Relaxed structures from a DFT study of SiHCl3 adsorbed on Si-terminated NiSi2(111) precovered with 15.6 Si per nm²

They can include metastable forms and reference structures, such as a clean host or a free molecule. Learned potentials proposed many of the starting structures, and made any amorphous part.

A slab (Cl3HNi36Si91), relaxed in rev-vdW-DF2 with the first 54 atoms held:
131
Lattice="11.5344 0 0 -5.7672 9.9891 0 0 0 32.5" pbc="T T F"
Si 0 2.22 6
Si 3.845 2.22 6
Si 7.69 2.22 6
Si -1.922 5.55 6
Si 1.922 5.55 6
Si 5.767 5.55 6
Si -3.845 8.879 6
Si 0 8.879 6
Si 3.845 8.879 6
Ni 1.922 1.11 6.785
Ni 5.767 1.11 6.785
Ni 9.612 1.11 6.785
Ni 0 4.44 6.785
Ni 3.845 4.44 6.785
Ni 7.69 4.44 6.785
Ni -1.922 7.769 6.785
Ni 1.922 7.769 6.785
Ni 5.767 7.769 6.785
Si 0 0 7.57
Si 3.845 0 7.57
Si 7.69 0 7.57
Si -1.922 3.33 7.57
Si 1.922 3.33 7.57
Si 5.767 3.33 7.57
Si -3.845 6.659 7.57
Si 0 6.659 7.57
Si 3.845 6.659 7.57
Si 1.922 1.11 9.139
Si 5.767 1.11 9.139
Si 9.612 1.11 9.139
Si 0 4.44 9.139
Si 3.845 4.44 9.139
Si 7.69 4.44 9.139
Si -1.922 7.769 9.139
Si 1.922 7.769 9.139
Si 5.767 7.769 9.139
Ni 0 0 9.924
Ni 3.845 0 9.924
Ni 7.69 0 9.924
Ni -1.922 3.33 9.924
Ni 1.922 3.33 9.924
Ni 5.767 3.33 9.924
Ni -3.845 6.659 9.924
Ni 0 6.659 9.924
Ni 3.845 6.659 9.924
Si 0 2.22 10.709
Si 3.845 2.22 10.709
Si 7.69 2.22 10.709
Si -1.922 5.55 10.709
Si 1.922 5.55 10.709
Si 5.767 5.55 10.709
Si -3.845 8.879 10.709
Si 0 8.879 10.709
Si 3.845 8.879 10.709
Si -1.899 3.317 12.278
Si 1.946 3.316 12.277
Si 5.791 3.316 12.281
Si -3.822 6.646 12.278
Si 0.024 6.646 12.273
Si 3.868 6.646 12.277
Si -5.745 9.976 12.277
Si -1.899 9.976 12.278
Si 1.945 9.976 12.278
Ni 0.023 2.208 13.066
Ni 3.868 2.207 13.07
Ni 7.712 2.207 13.072
Ni -1.897 5.538 13.063
Ni 1.944 5.537 13.062
Ni 5.79 5.536 13.071
Ni -3.822 8.866 13.066
Ni 0.023 8.863 13.063
Ni 3.866 8.865 13.066
Si 1.944 1.096 13.863
Si 5.79 1.092 13.859
Si 9.637 1.096 13.863
Si 0.024 4.427 13.863
Si 3.864 4.428 13.86
Si 7.717 4.429 13.859
Si -1.899 7.755 13.862
Si 1.945 7.755 13.863
Si 5.79 7.758 13.863
Si 0.039 2.198 15.418
Si 3.885 2.197 15.424
Si 7.729 2.197 15.424
Si -1.878 5.528 15.413
Si 1.96 5.528 15.413
Si 5.807 5.527 15.424
Si -3.805 8.856 15.418
Si 0.04 8.852 15.413
Si 3.884 8.856 15.418
Ni 1.968 1.083 16.226
Ni 5.814 1.073 16.219
Ni 9.658 1.083 16.225
Ni 0.048 4.414 16.225
Ni 3.885 4.416 16.22
Ni 7.745 4.417 16.219
Ni -1.874 7.741 16.225
Ni 1.968 7.741 16.225
Ni 5.814 7.743 16.226
Si 5.813 3.304 16.937
Si -1.876 3.305 16.968
Si 1.964 3.304 16.97
Si -3.801 6.637 16.968
Si 0.043 6.634 16.972
Si 3.887 6.637 16.97
Si -5.725 9.965 16.973
Si -1.881 9.962 16.968
Si 1.967 9.962 16.968
Si 1.87 1.139 18.64
Si 5.715 1.115 18.633
Si 9.562 1.138 18.639
Si -0.05 4.475 18.636
Si 3.77 4.483 18.637
Si 7.659 4.482 18.633
Si -1.967 7.794 18.636
Si 1.866 7.796 18.636
Si 5.717 7.8 18.64
Si 5.72 3.357 19.49
Si 3.794 0.019 19.591
Si 7.646 0.021 19.592
Si 11.487 0.028 19.601
Si 1.865 3.357 19.597
Si 9.573 3.358 19.589
Si -0.046 6.686 19.605
Si 3.792 6.696 19.594
Si 7.647 6.694 19.593
Cl 4.122 2.321 22.835
Cl 7.466 2.409 22.841
Cl 5.718 5.261 22.833
Si 5.768 3.331 23.514
H 5.765 3.334 24.989

A slab (Cl3HNi36Si91), relaxed in rev-vdW-DF2 with the first 54 atoms held:
131
Lattice="11.5344 0 0 -5.7672 9.9891 0 0 0 32.5" pbc="T T F"
Si 0 2.22 6
Si 3.845 2.22 6
Si 7.69 2.22 6
Si -1.922 5.55 6
Si 1.922 5.55 6
Si 5.767 5.55 6
Si -3.845 8.879 6
Si 0 8.879 6
Si 3.845 8.879 6
Ni 1.922 1.11 6.785
Ni 5.767 1.11 6.785
Ni 9.612 1.11 6.785
Ni 0 4.44 6.785
Ni 3.845 4.44 6.785
Ni 7.69 4.44 6.785
Ni -1.922 7.769 6.785
Ni 1.922 7.769 6.785
Ni 5.767 7.769 6.785
Si 0 0 7.57
Si 3.845 0 7.57
Si 7.69 0 7.57
Si -1.922 3.33 7.57
Si 1.922 3.33 7.57
Si 5.767 3.33 7.57
Si -3.845 6.659 7.57
Si 0 6.659 7.57
Si 3.845 6.659 7.57
Si 1.922 1.11 9.139
Si 5.767 1.11 9.139
Si 9.612 1.11 9.139
Si 0 4.44 9.139
Si 3.845 4.44 9.139
Si 7.69 4.44 9.139
Si -1.922 7.769 9.139
Si 1.922 7.769 9.139
Si 5.767 7.769 9.139
Ni 0 0 9.924
Ni 3.845 0 9.924
Ni 7.69 0 9.924
Ni -1.922 3.33 9.924
Ni 1.922 3.33 9.924
Ni 5.767 3.33 9.924
Ni -3.845 6.659 9.924
Ni 0 6.659 9.924
Ni 3.845 6.659 9.924
Si 0 2.22 10.709
Si 3.845 2.22 10.709
Si 7.69 2.22 10.709
Si -1.922 5.55 10.709
Si 1.922 5.55 10.709
Si 5.767 5.55 10.709
Si -3.845 8.879 10.709
Si 0 8.879 10.709
Si 3.845 8.879 10.709
Si -1.899 3.317 12.277
Si 1.945 3.316 12.28
Si 5.79 3.317 12.278
Si -3.822 6.646 12.273
Si 0.023 6.646 12.277
Si 3.868 6.646 12.278
Si -5.744 9.976 12.278
Si -1.9 9.976 12.278
Si 1.945 9.976 12.277
Ni 0.023 2.207 13.07
Ni 3.867 2.207 13.071
Ni 7.712 2.208 13.066
Ni -1.902 5.537 13.063
Ni 1.945 5.536 13.07
Ni 5.792 5.538 13.063
Ni -3.823 8.863 13.063
Ni 0.021 8.865 13.066
Ni 3.868 8.866 13.066
Si 1.945 1.092 13.859
Si 5.791 1.096 13.862
Si 9.633 1.096 13.862
Si 0.019 4.428 13.86
Si 3.871 4.429 13.859
Si 7.713 4.427 13.863
Si -1.9 7.755 13.863
Si 1.945 7.757 13.862
Si 5.791 7.755 13.863
Si 0.039 2.197 15.423
Si 3.884 2.197 15.423
Si 7.728 2.198 15.418
Si -1.886 5.528 15.414
Si 1.962 5.527 15.423
Si 5.81 5.528 15.413
Si -3.806 8.852 15.414
Si 0.038 8.856 15.418
Si 3.884 8.856 15.418
Ni 1.969 1.073 16.219
Ni 5.813 1.083 16.224
Ni 9.657 1.083 16.225
Ni 0.04 4.416 16.22
Ni 3.899 4.417 16.219
Ni 7.737 4.414 16.226
Ni -1.877 7.741 16.226
Ni 1.969 7.743 16.225
Ni 5.815 7.741 16.226
Si 1.967 3.304 16.937
Si -1.882 3.304 16.969
Si 5.812 3.305 16.968
Si -3.802 6.634 16.974
Si 0.042 6.636 16.969
Si 3.888 6.637 16.969
Si -5.727 9.962 16.969
Si -1.879 9.962 16.969
Si 1.964 9.965 16.971
Si 1.869 1.114 18.631
Si 5.717 1.137 18.636
Si 9.558 1.137 18.638
Si -0.075 4.482 18.635
Si 3.814 4.481 18.632
Si 7.637 4.474 18.638
Si -1.98 7.796 18.639
Si 1.872 7.8 18.638
Si 5.72 7.794 18.639
Si 1.874 3.356 19.491
Si 3.802 0.023 19.593
Si 7.641 0.027 19.599
Si 11.481 0.021 19.593
Si 5.725 3.354 19.591
Si 9.555 3.354 19.593
Si -0.05 6.695 19.593
Si 3.799 6.693 19.595
Si 7.642 6.686 19.608
Cl 1.85 1.409 22.841
Cl 0.222 4.331 22.818
Cl 3.567 4.28 22.846
Si 1.874 3.342 23.512
H 1.862 3.347 24.987

A slab (Cl3HNi36Si91), relaxed in rev-vdW-DF2 with the first 54 atoms held:
131
Lattice="11.5344 0 0 -5.7672 9.9891 0 0 0 32.5" pbc="T T F"
Si 0 2.22 6
Si 3.845 2.22 6
Si 7.69 2.22 6
Si -1.922 5.55 6
Si 1.922 5.55 6
Si 5.767 5.55 6
Si -3.845 8.879 6
Si 0 8.879 6
Si 3.845 8.879 6
Ni 1.922 1.11 6.785
Ni 5.767 1.11 6.785
Ni 9.612 1.11 6.785
Ni 0 4.44 6.785
Ni 3.845 4.44 6.785
Ni 7.69 4.44 6.785
Ni -1.922 7.769 6.785
Ni 1.922 7.769 6.785
Ni 5.767 7.769 6.785
Si 0 0 7.57
Si 3.845 0 7.57
Si 7.69 0 7.57
Si -1.922 3.33 7.57
Si 1.922 3.33 7.57
Si 5.767 3.33 7.57
Si -3.845 6.659 7.57
Si 0 6.659 7.57
Si 3.845 6.659 7.57
Si 1.922 1.11 9.139
Si 5.767 1.11 9.139
Si 9.612 1.11 9.139
Si 0 4.44 9.139
Si 3.845 4.44 9.139
Si 7.69 4.44 9.139
Si -1.922 7.769 9.139
Si 1.922 7.769 9.139
Si 5.767 7.769 9.139
Ni 0 0 9.924
Ni 3.845 0 9.924
Ni 7.69 0 9.924
Ni -1.922 3.33 9.924
Ni 1.922 3.33 9.924
Ni 5.767 3.33 9.924
Ni -3.845 6.659 9.924
Ni 0 6.659 9.924
Ni 3.845 6.659 9.924
Si 0 2.22 10.709
Si 3.845 2.22 10.709
Si 7.69 2.22 10.709
Si -1.922 5.55 10.709
Si 1.922 5.55 10.709
Si 5.767 5.55 10.709
Si -3.845 8.879 10.709
Si 0 8.879 10.709
Si 3.845 8.879 10.709
Si -1.899 3.316 12.28
Si 1.946 3.317 12.278
Si 5.791 3.316 12.277
Si -3.821 6.646 12.277
Si 0.023 6.646 12.278
Si 3.869 6.646 12.273
Si -5.744 9.976 12.278
Si -1.9 9.976 12.277
Si 1.946 9.976 12.278
Ni 0.023 2.207 13.071
Ni 3.868 2.208 13.066
Ni 7.713 2.207 13.07
Ni -1.899 5.536 13.07
Ni 1.948 5.538 13.063
Ni 5.788 5.537 13.062
Ni -3.823 8.865 13.066
Ni 0.023 8.866 13.067
Ni 3.867 8.863 13.063
Si 1.947 1.096 13.863
Si 5.789 1.096 13.863
Si 9.635 1.092 13.859
Si 0.027 4.429 13.859
Si 3.869 4.427 13.863
Si 7.709 4.428 13.86
Si -1.899 7.757 13.863
Si 1.946 7.755 13.863
Si 5.79 7.755 13.863
Si 0.04 2.196 15.423
Si 3.885 2.197 15.418
Si 7.73 2.196 15.423
Si -1.882 5.527 15.423
Si 1.967 5.528 15.413
Si 5.805 5.528 15.413
Si -3.806 8.856 15.418
Si 0.04 8.856 15.418
Si 3.885 8.852 15.413
Ni 1.969 1.083 16.225
Ni 5.813 1.083 16.226
Ni 9.659 1.073 16.218
Ni 0.055 4.417 16.219
Ni 3.894 4.414 16.225
Ni 7.73 4.416 16.22
Ni -1.875 7.743 16.226
Ni 1.971 7.74 16.225
Ni 5.813 7.741 16.225
Si -1.877 3.303 16.938
Si 1.969 3.304 16.967
Si 5.809 3.304 16.971
Si -3.802 6.636 16.97
Si 0.044 6.637 16.969
Si 3.888 6.634 16.973
Si -5.722 9.962 16.969
Si -1.88 9.965 16.973
Si 1.964 9.962 16.968
Si 1.874 1.137 18.638
Si 5.716 1.139 18.64
Si 9.563 1.115 18.632
Si -0.03 4.482 18.633
Si 3.797 4.475 18.637
Si 7.617 4.481 18.637
Si -1.972 7.8 18.64
Si 1.879 7.793 18.636
Si 5.712 7.796 18.637
Si 9.566 3.356 19.493
Si 3.799 0.027 19.6
Si 7.641 0.019 19.588
Si 11.492 0.02 19.593
Si 1.885 3.357 19.587
Si 5.712 3.357 19.598
Si -0.041 6.693 19.595
Si 3.8 6.686 19.606
Si 7.638 6.694 19.593
Cl 8.009 2.264 22.837
Cl -0.185 2.442 22.844
Cl -2.009 5.246 22.832
Si -1.908 3.319 23.516
H -1.911 3.322 24.992

A slab (Cl3HNi36Si91), relaxed in rev-vdW-DF2 with the first 54 atoms held:
131
Lattice="11.5344 0 0 -5.7672 9.9891 0 0 0 32.5" pbc="T T F"
Si 0 2.22 6
Si 3.845 2.22 6
Si 7.69 2.22 6
Si -1.922 5.55 6
Si 1.922 5.55 6
Si 5.767 5.55 6
Si -3.845 8.879 6
Si 0 8.879 6
Si 3.845 8.879 6
Ni 1.922 1.11 6.785
Ni 5.767 1.11 6.785
Ni 9.612 1.11 6.785
Ni 0 4.44 6.785
Ni 3.845 4.44 6.785
Ni 7.69 4.44 6.785
Ni -1.922 7.769 6.785
Ni 1.922 7.769 6.785
Ni 5.767 7.769 6.785
Si 0 0 7.57
Si 3.845 0 7.57
Si 7.69 0 7.57
Si -1.922 3.33 7.57
Si 1.922 3.33 7.57
Si 5.767 3.33 7.57
Si -3.845 6.659 7.57
Si 0 6.659 7.57
Si 3.845 6.659 7.57
Si 1.922 1.11 9.139
Si 5.767 1.11 9.139
Si 9.612 1.11 9.139
Si 0 4.44 9.139
Si 3.845 4.44 9.139
Si 7.69 4.44 9.139
Si -1.922 7.769 9.139
Si 1.922 7.769 9.139
Si 5.767 7.769 9.139
Ni 0 0 9.924
Ni 3.845 0 9.924
Ni 7.69 0 9.924
Ni -1.922 3.33 9.924
Ni 1.922 3.33 9.924
Ni 5.767 3.33 9.924
Ni -3.845 6.659 9.924
Ni 0 6.659 9.924
Ni 3.845 6.659 9.924
Si 0 2.22 10.709
Si 3.845 2.22 10.709
Si 7.69 2.22 10.709
Si -1.922 5.55 10.709
Si 1.922 5.55 10.709
Si 5.767 5.55 10.709
Si -3.845 8.879 10.709
Si 0 8.879 10.709
Si 3.845 8.879 10.709
Si -1.899 3.317 12.279
Si 1.945 3.317 12.277
Si 5.791 3.317 12.279
Si -3.821 6.646 12.28
Si 0.023 6.646 12.276
Si 3.869 6.646 12.275
Si -5.744 9.976 12.277
Si -1.899 9.976 12.278
Si 1.946 9.976 12.276
Ni 0.022 2.208 13.068
Ni 3.868 2.208 13.068
Ni 7.712 2.206 13.069
Ni -1.899 5.537 13.07
Ni 1.946 5.539 13.062
Ni 5.79 5.537 13.069
Ni -3.822 8.866 13.068
Ni 0.025 8.866 13.062
Ni 3.866 8.865 13.062
Si 1.945 1.097 13.864
Si 5.79 1.095 13.862
Si 9.635 1.094 13.861
Si 0.026 4.428 13.861
Si 3.866 4.428 13.862
Si 7.713 4.427 13.86
Si -1.897 7.759 13.861
Si 1.946 7.757 13.864
Si 5.788 7.758 13.861
Si 0.039 2.198 15.419
Si 3.885 2.198 15.42
Si 7.73 2.196 15.422
Si -1.881 5.528 15.422
Si 1.963 5.53 15.413
Si 5.806 5.528 15.422
Si -3.805 8.857 15.42
Si 0.043 8.856 15.413
Si 3.883 8.856 15.412
Ni 1.968 1.084 16.227
Ni 5.815 1.079 16.223
Ni 9.658 1.079 16.222
Ni 0.051 4.417 16.221
Ni 3.888 4.416 16.223
Ni 7.737 4.412 16.22
Ni -1.87 7.746 16.221
Ni 1.97 7.743 16.228
Ni 5.81 7.746 16.223
Si -1.876 3.304 16.957
Si 1.965 3.306 16.971
Si 5.809 3.304 16.959
Si -3.8 6.638 16.956
Si 0.045 6.637 16.97
Si 3.887 6.636 16.972
Si -5.724 9.966 16.971
Si -1.88 9.966 16.971
Si 1.966 9.964 16.971
Si 1.873 1.141 18.64
Si 5.718 1.127 18.636
Si 9.561 1.127 18.635
Si -0.037 4.479 18.634
Si 3.782 4.479 18.637
Si 7.637 4.47 18.637
Si -1.957 7.808 18.635
Si 1.873 7.802 18.639
Si 5.702 7.809 18.637
Si 9.576 3.354 19.547
Si 7.644 6.7 19.543
Si 3.798 0.03 19.602
Si 7.644 0.025 19.603
Si 11.489 0.031 19.603
Si 1.875 3.358 19.602
Si 5.711 3.353 19.553
Si -0.041 6.691 19.6
Si 3.793 6.692 19.602
Cl 7.699 2.587 22.889
Cl -2.166 5.481 22.867
Cl 6.025 5.479 22.852
Si 7.694 4.523 23.551
H 7.687 4.538 25.026

A slab (Cl3HNi36Si91), relaxed in rev-vdW-DF2 with the first 54 atoms held:
131
Lattice="11.5344 0 0 -5.7672 9.9891 0 0 0 32.5" pbc="T T F"
Si 0 2.22 6
Si 3.845 2.22 6
Si 7.69 2.22 6
Si -1.922 5.55 6
Si 1.922 5.55 6
Si 5.767 5.55 6
Si -3.845 8.879 6
Si 0 8.879 6
Si 3.845 8.879 6
Ni 1.922 1.11 6.785
Ni 5.767 1.11 6.785
Ni 9.612 1.11 6.785
Ni 0 4.44 6.785
Ni 3.845 4.44 6.785
Ni 7.69 4.44 6.785
Ni -1.922 7.769 6.785
Ni 1.922 7.769 6.785
Ni 5.767 7.769 6.785
Si 0 0 7.57
Si 3.845 0 7.57
Si 7.69 0 7.57
Si -1.922 3.33 7.57
Si 1.922 3.33 7.57
Si 5.767 3.33 7.57
Si -3.845 6.659 7.57
Si 0 6.659 7.57
Si 3.845 6.659 7.57
Si 1.922 1.11 9.139
Si 5.767 1.11 9.139
Si 9.612 1.11 9.139
Si 0 4.44 9.139
Si 3.845 4.44 9.139
Si 7.69 4.44 9.139
Si -1.922 7.769 9.139
Si 1.922 7.769 9.139
Si 5.767 7.769 9.139
Ni 0 0 9.924
Ni 3.845 0 9.924
Ni 7.69 0 9.924
Ni -1.922 3.33 9.924
Ni 1.922 3.33 9.924
Ni 5.767 3.33 9.924
Ni -3.845 6.659 9.924
Ni 0 6.659 9.924
Ni 3.845 6.659 9.924
Si 0 2.22 10.709
Si 3.845 2.22 10.709
Si 7.69 2.22 10.709
Si -1.922 5.55 10.709
Si 1.922 5.55 10.709
Si 5.767 5.55 10.709
Si -3.845 8.879 10.709
Si 0 8.879 10.709
Si 3.845 8.879 10.709
Si -1.9 3.317 12.279
Si 1.945 3.317 12.277
Si 5.79 3.316 12.279
Si -3.822 6.646 12.279
Si 0.023 6.646 12.276
Si 3.868 6.646 12.275
Si -5.745 9.976 12.277
Si -1.9 9.976 12.278
Si 1.945 9.976 12.276
Ni 0.021 2.207 13.068
Ni 3.868 2.207 13.068
Ni 7.712 2.206 13.07
Ni -1.899 5.537 13.069
Ni 1.945 5.539 13.062
Ni 5.789 5.537 13.069
Ni -3.823 8.866 13.068
Ni 0.024 8.865 13.062
Ni 3.865 8.865 13.062
Si 1.945 1.097 13.864
Si 5.789 1.094 13.861
Si 9.635 1.094 13.861
Si 0.025 4.428 13.861
Si 3.865 4.427 13.861
Si 7.712 4.426 13.86
Si -1.898 7.758 13.861
Si 1.945 7.756 13.864
Si 5.788 7.758 13.861
Si 0.038 2.198 15.419
Si 3.884 2.197 15.42
Si 7.729 2.196 15.422
Si -1.882 5.528 15.422
Si 1.962 5.529 15.412
Si 5.805 5.527 15.422
Si -3.806 8.856 15.42
Si 0.041 8.855 15.412
Si 3.882 8.855 15.413
Ni 1.967 1.084 16.227
Ni 5.813 1.077 16.222
Ni 9.657 1.078 16.222
Ni 0.05 4.416 16.222
Ni 3.887 4.415 16.223
Ni 7.737 4.412 16.22
Ni -1.871 7.745 16.222
Ni 1.969 7.742 16.228
Ni 5.809 7.745 16.223
Si -1.877 3.303 16.957
Si 1.964 3.305 16.971
Si 5.808 3.303 16.956
Si -3.802 6.638 16.957
Si 0.044 6.636 16.971
Si 3.886 6.635 16.971
Si -5.725 9.965 16.971
Si -1.882 9.965 16.97
Si 1.964 9.963 16.971
Si 1.871 1.139 18.64
Si 5.716 1.123 18.635
Si 9.559 1.125 18.634
Si -0.04 4.477 18.634
Si 3.778 4.477 18.637
Si 7.637 4.47 18.637
Si -1.96 7.806 18.635
Si 1.869 7.799 18.639
Si 5.701 7.807 18.637
Si 5.709 3.35 19.545
Si 9.573 3.351 19.548
Si 7.642 6.699 19.547
Si 3.796 0.027 19.603
Si 7.642 0.022 19.601
Si 11.486 0.029 19.603
Si 1.872 3.356 19.603
Si -0.044 6.689 19.602
Si 3.79 6.69 19.601
Cl 5.96 5.417 22.836
Cl 7.638 2.524 22.87
Cl -2.232 5.42 22.884
Si 7.623 4.456 23.544
H 7.602 4.461 25.02
